Calculated properties

r2SCAN+rVV10//rev-vdW-DF2 gives Si3H8* → SiH3SiH2* + SiH3* on Si-terminated Mo3Si(110) (remark: the same calculation in rev-vdW-DF2 missed its lab check; an earlier saddle may be higher; it probably has a faster way to split) an activation barrier from the adsorbed reactant of 0.47 eV and an energy of the transition state relative to the gas-phase reactant of -1.78 eV.
ωB97M-V//ωB97X-D3(BJ) predicts that the gas-phase dissociative electron attachment e⁻ + SiHMeCl2 → SiHMeCl + Cl⁻ (remark: not checked against measurements) has a thermochemical threshold energy at 0 K of 1.33 eV.
CCSD(T)//PBE0-D3(BJ) gives the gas-phase reaction RhCp(vtms)(CO) → RhCp(vtms) + CO (vtms: vinyltrimethylsilane) (remark: not checked against measurements) a bond dissociation enthalpy at 298 K of 161.9 kJ/mol.
GGA-PBEsol gives the band of the bend of OH bonded to Si (mixed with the Si-O stretch of OH bonded to Si; one mode per cell) at the reacting site before the step O-SiH3* + H2O → O-SiH2(OH)* + H2 (earlier: SiH3(NiPr2) binds at O-H and loses NiPr2 as HNiPr2) on α-cristobalite SiO2(101) with 4.9 single silanols per nm² (1.6 nm² cell) (remark: not checked against measurements; rough, from few k-points) an infrared intensity (per cell, summed over both in-plane directions) of 170 km/mol.
r2SCAN (VASP) gives one Ti atom in place of Si at a (4,4) stacking fault (quadruple Shockley type) on the (0001) plane of SiC (P6_3mc) (polytype 4H, Zhdanov sequence running towards the Si face, q = 0, referenced to its cubic (k) site in the bulk) (remark: not checked against measurements) a site energy (0.9 Å from the fault's middle towards the anion face, in hexagonal stacking) of 0.103 eV, a site energy (1.6 Å from the fault's middle towards the cation face, in cubic stacking) of 0.007 eV, a site energy (3.5 Å from the fault's middle towards the anion face, in cubic stacking) of 0.088 eV, a site energy (4.1 Å from the fault's middle towards the cation face, in cubic stacking) of 0.102 eV and a site energy (14.2 Å from the fault's middle towards the cation face, in hexagonal stacking) of 0.110 eV.
r2SCAN on r2SCAN+rVV10 geometries predicts that V_O at the 180° (100) domain wall in orthorhombic Pca2_1 ZrO2 (with the tetragonal pattern reversed and the polar layers in register, charge 0, defect at (0.25, 0.75, 0.25) of the non-polar parent's cell, 3-fold O site, one defect per 51 Å² of wall, wall moving with oxygen crossing the cation plane) (remark: not checked against measurements) has a barrier for the same area of wall without the defect of 0.071 eV.
PBE0-D3(BJ)//ωB97X-D3(BJ) predicts that the gas-phase dissociative ionization e⁻ + La(iPr-fmd) → La + iPr-fmd⁺ (rearranged) + 2 e⁻ (iPr-fmd: N,N'-diisopropylformamidinato) (remark: not checked against measurements; a ground state's spin is unsure; an atom's spin-orbit lowering may be too small) has a thermochemical threshold energy at 0 K of 9.95 eV.
HSE06 gives a B-on-Hf substitution (B_Hf) in monoclinic HfO2 (charge +1, spin 1, about C1 symmetry, nucleus: Hf with 7 O at 2.03 to 2.25 Å, 6.3 Å from the atom with the most spin) (remark: a lower, rearranged state exists; the isotropic part lacks core polarization) an isotropic ¹⁷⁷Hf hyperfine coupling a of 15.6 MHz and an axial ¹⁷⁷Hf hyperfine coupling b (A∥ = a + 2b) of 2.46 MHz.
rev-vdW-DF2 predicts that CCCCC adsorbed on the Ir (211) facet (remark: this method missed its lab check) has a formation energy (against CH4(g) and H2(g)) of 7.60 eV.
LDA predicts that an SnS-type monolayer of SnS (at +2% biaxial strain, relaxed from a polar start) (remark: not checked against measurements) has a valence band maximum relative to the vacuum above of -4.756 eV and a conduction band minimum relative to the vacuum above of -3.506 eV.
r²SCAN predicts that an O atom (bonded to 2 In and 3 Zn; 2.65 Å from the defect) at interstitial H (charge +1; as a hydroxyl; nearest metals Zn at 2.5 Å, In at 2.6 Å, Zn at 2.6 Å, Zn at 2.6 Å and Zn at 2.6 Å) in a-In-Zn-O (cation ratio In:Zn = 1:3) (remark: not checked against measurements; a learned potential made the glass; without the cell's charged background, about 0.2 eV higher per unit of positive charge; with the core hole its sign may differ) has an initial-state O 1s binding-energy shift (relative to its element's mean in the defect-free film) of 0.24 eV and an initial-state O 1s binding-energy shift (relative to the same atom without the defect) of -0.01 eV.
r2SCAN + a Boltzmann size-effect model predicts that WRh3 (P6_3/mmc) ((0001) surface orientation, in-plane transport direction orthogonal to [11-20], no grain boundaries, purely diffuse surface scattering) (remark: not checked against measurements; its bulk resistivity comes from a calculation that missed its lab check) has a square-wire resistivity at 295 K (5 nm wide) of 44.1 μΩ cm, a square-wire resistivity at 295 K (10 nm wide) of 34.0 μΩ cm and a square-wire resistivity at 295 K (20 nm wide) of 28.5 μΩ cm.
RPBE//rev-vdW-DF2 predicts that adsorbed CH3CH(CH3)NCHCHNC(CH2)CH3 on Ni/Si-terminated NiSi(111) (remark: the same calculation in rev-vdW-DF2 missed its lab check) has an adsorption energy (negative if bound) of -2.12 eV and a formation energy (against CH4(g), NH3(g) and H2(g)) of 8.72 eV.
RPBE//rev-vdW-DF2 gives the formation of SiOC(CH3)(CHC(CH3)(O))* and CH3* from Si(CH3)(OC(CH3)(CHC(CH3)(O)))* on the (0001) surface of cobalt an activation barrier from the adsorbed reactant of 1.84 eV.
r²SCAN predicts that an In atom (bonded to 4 O; to 5 O without the defect; 2.61 Å from the defect) at an O vacancy holding one H (charge +1; as H on metal; the missing O was bonded to 3 In and 1 Zn; nearest metals Zn at 2.1 Å, In at 2.1 Å, In at 2.6 Å, In at 3.1 Å and In at 3.2 Å) in a-In-Zn-O (cation ratio In:Zn = 1:2) (remark: such values missed their lab check, which had only other elements; a learned potential made the glass) has a quadrupole coupling C_Q of ¹¹⁵In of 305 MHz and a field-gradient asymmetry η of 0.61.
ωB97M-V//PBE0-D3(BJ) gives the gas-phase reaction SeH(vinyl) → SeH + vinyl (remark: not checked against measurements) a bond dissociation enthalpy at 298 K of 301.6 kJ/mol, a Gibbs energy of reaction at 298 K and 1 bar of 256 kJ/mol, a Gibbs energy of reaction at 500 K and 1 bar of 225 kJ/mol and a Gibbs energy of reaction at 700 K and 1 bar of 194 kJ/mol.
r2SCAN+rVV10//rev-vdW-DF2 predicts that SiH2 adsorbed on Si-terminated tetragonal MoSi2(112) (remark: the same calculation in rev-vdW-DF2 missed its lab check) has a formation energy (against SiH4(g) and H2(g)) of -0.69 eV.
r²SCAN gives TaN (P-6m2) (WC structure, uniaxial tensile stress along [2-1-10] superimposed on a constant 4 GPa hydrostatic pressure, stress and strain measured from the pressurized state) (remark: not checked against measurements) an ideal tensile strength (first peak of the true stress) of 69.1 GPa and an engineering tensile strain at the peak stress of 25 %.
RPBE on r2SCAN geometries predicts that Ge on Ru's site at the I2 stacking fault on (0001) in Ru (P63/mmc) (remark: not checked against measurements; the reference site may not be converged) has a segregation energy (on the site nearest the fault plane, negative if bound) of -0.483 eV.
RPBE gives Cl segregant at the Σ3 (111)[1-10] STGB in bcc Mo (Γ = 1/0.69 atoms/nm²) (remark: the same calculation in r2SCAN missed its lab check) a segregation energy from a substitutional site in bulk Mo (negative if bound) (most stable site) of -1.62 eV.
LAK ΔSCF on r2SCAN geometries gives an O atom (bonded to 3 Hf at 2.08 to 2.27 Å; 2.3 Å from the defect's centre; 4.7 Å into the monoclinic HfO2(010) from the electrode's outer plane) at an O vacancy (4.3 Å into the monoclinic HfO2(010) from the electrode's outer plane) in a stack of metal-insulator-metal stack of monoclinic (010) HfO2 with (001) TiN electrodes and an additional oxygen dose of 3.7 × 10¹⁴ atoms/cm² (remark: atoms' shifts narrowly missed their lab check; one small model of the interface; includes a wider rearrangement of the stack) a core-level O 1s binding-energy shift (relative to the same atom without the defect) of -0.04 eV.
LDA gives monoclinic (P21/c) ZrO2 with Ga on 6.25% of the cation sites and compensating vacancies on 1.56% of the O sites (clamped to the polar phase's (111) plane at +2% biaxial strain, in its own lowest orientation, one quasi-random Zr30Ga2O63 cell) (remark: not checked against measurements; functionals disagree widely) a mean static permittivity (at fixed strain) of 21.6, a static permittivity normal to the film (at fixed strain, with its long axis at about 55° to the film's normal, its twofold axis at about 55° to the film's normal and the normal within its obtuse angle) of 21.9, a lowest principal static permittivity (at fixed strain) of 20.1, a middle principal static permittivity (at fixed strain) of 21.6 and a highest principal static permittivity (at fixed strain) of 23.0.
DD-RSH-CAM gives H on O's site in tetragonal BaTiO3 (P4mm) (on the 1b site with 2 Ti neighbours at a mean 2.05 Å) (remark: the perfect host is probably unstable at 0 K) a distance from the H atom to its nearest neighbour, Ti (charge +1) of 2.05 Å, a displacement of the H atom from the lattice site (charge +1) of 0.05 Å, a distance from the H atom to its nearest neighbour, Ti (charge 0) of 2.05 Å and a displacement of the H atom from the lattice site (charge 0) of 0.06 Å.
r2SCAN ΔSCF predicts that an O atom (neighbours Ga at 1.81 Å (which has 4 O), Zn at 2.04 Å (4 O), In at 2.13 Å (5 O)) in amorphous 1:1:2 indium-gallium-zinc oxide (defect-free, melt-quenched sample 2) (remark: not checked against measurements; a learned potential made the glass) has a core-level O 1s binding-energy shift (relative to its element's mean in the defect-free film) of -0.44 eV.
CCSD(T)//ωB97X-D3(BJ) predicts that the polar dissociation of an isolated AsH2(NH2) molecule to AsH2⁺ and NH2⁻ by electron impact (remark: not checked against measurements) has a thermochemical threshold energy at 0 K of 11.31 eV.
r²SCAN gives the Ge–vacancy pair (Va_Si–Ge_Si) in diamond cubic Si (q = +2) (remark: such values missed their lab check; one k-point can split like atoms by about 0.3 eV; the frozen core may make Si's shifts 10 to 20% too large) an initial-state Si 2p binding-energy shift from the perfect crystal (mean over 3 atoms 3.0 Å from the defect's centre, the lower in value of 2 sorts there) of 0.59 eV, an initial-state Si 2p binding-energy shift from the perfect crystal (mean over 2 atoms 3.0 Å from the defect's centre, the higher in value of 2 sorts there) of 1.02 eV, an initial-state Si 2p binding-energy shift from the perfect crystal (one atom 3.1 Å from the defect's centre) of 1.29 eV, an initial-state Si 2p binding-energy shift from the perfect crystal (mean over 4 atoms 4.0 Å from the defect's centre, the lower in value of 2 sorts there) of 0.54 eV, an initial-state Si 2p binding-energy shift from the perfect crystal (mean over 2 atoms 4.0 Å from the defect's centre, the higher in value of 2 sorts there) of 0.60 eV and an initial-state Si 2p binding-energy shift from the perfect crystal (mean over 3 atoms 4.8 Å from the defect's centre) of 0.57 eV.
PBEsol ΔSCF on r2SCAN geometries predicts that an Al atom (bonded to 5 O at 1.74 to 2.14 Å; 5.4 Å into the amorphous Al2O3 from the electrode's outer plane) in a stack of amorphous Al2O3 between TaN(001) electrodes with 4.8 more O per nm² (remark: atoms' shifts narrowly missed their lab check; one small model of the interface; the stack has a lower, rebuilt form; the oxide's binding energies are probably too high) has a core-level Al 2p binding energy (from the Fermi level, calibrated to one measured line) of 75.91 eV.
r²SCAN gives an O atom (bonded to 1 In and 2 Ga; 3.19 Å from the defect) at an O vacancy holding one H (charge -1; as H on metal; the missing O was bonded to 3 In and 1 Ga; nearest metals Ga at 1.7 Å, In at 2.4 Å, In at 2.6 Å, In at 2.9 Å and In at 3.4 Å) in amorphous In-Ga-Zn oxide (In:Ga:Zn = 3:1:1) (remark: not checked against measurements; a learned potential made the glass; it may ionize in a larger cell; metals trap two of the electrons, and in HSE06 such forms are almost never as stable as charge +1; includes a lasting rearrangement of the glass; without the cell's charged background, about 0.2 eV higher per unit of positive charge; with the core hole its sign may differ) an initial-state O 1s binding-energy shift (relative to its element's mean in the defect-free film) of 0.08 eV and an initial-state O 1s binding-energy shift (relative to the same atom without the defect) of -0.12 eV.
r²SCAN gives an O atom (bonded to 1 Ga and 3 Zn; 2.68 Å from the defect) at interstitial H (charge +1; as a hydroxyl; nearest metals Zn at 2.4 Å, Zn at 2.5 Å, In at 2.7 Å, Ga at 2.7 Å and Zn at 2.8 Å) in amorphous InGaZnO4 (cooled at 3 K/ps) (remark: such values missed their lab check; a learned potential made the glass; includes a lasting rearrangement of the glass) a quadrupole coupling C_Q of ¹⁷O of -3.18 MHz and a field-gradient asymmetry η of 0.81.
r²SCAN predicts that the H–Si complex (H_i–Si_Ga) in wurtzite GaN (P6_3mc) (charge 0, Cs symmetry, local vibrational mode: the 11th highest of 11, in a phonon gap) has a share of the mode's kinetic energy (on the defect's Si) of 0.51, a share of the mode's kinetic energy (on a Ga 1.93 Å from the defect's H) of 0.05, a share of the mode's kinetic energy (on an N 1.82 Å from the defect's Si, the highest in share of 3 such) of 0.05, a share of the mode's kinetic energy (on a Ga 1.94 Å from the defect's H) of 0.04, a share of the mode's kinetic energy (on an N 1.82 Å from the defect's Si, the 2nd highest in share of 3 such) of 0.04 and a share of the mode's kinetic energy (on an N 1.82 Å from the defect's Si, the 3rd highest in share of 3 such) of 0.03.
r²SCAN predicts that the H–S complex (H_i–S_O) in B4 ZnO (charge +1, Cs symmetry, atom: the defect's H, with 1 O as neighbours) (remark: further local modes may be missing) has an on-site force constant (stiffest axis, with all other atoms held) of 42.2 eV/Å², an on-site force constant (middle axis, with all other atoms held) of 2.68 eV/Å², an on-site force constant (softest axis, with all other atoms held) of 1.83 eV/Å² and a harmonic zero-point energy with H less that with D of 87 meV.
PBEsol ΔSCF on r2SCAN+rVV10 geometries gives an F atom (bonded to Si, and to Ti of the surface; one of 4 alike) of intact adsorbed SiF4 on bare TiN(100) (coverage 0.86 per nm²) (remark: its lab check passed, but had no case like this) a core-level F 1s binding energy (from the Fermi level, calibrated to one measured line) of 686.91 eV.